formula, symmetry, functional, calculated DD-RSH-CAM minimum direct gap minus fundamental gap [eV]
NbBO4, I41/amd, DD-RSH-CAM with spin-orbit coupling, 0.03
ZnAlON, Pmc21, DD-RSH-CAM with spin-orbit coupling, 0.47
LaZnGeH, P3m1, DD-RSH-CAM with spin-orbit coupling, 0.71
Ca4Te3Se, P-4m2, DD-RSH-CAM with spin-orbit coupling, 0.06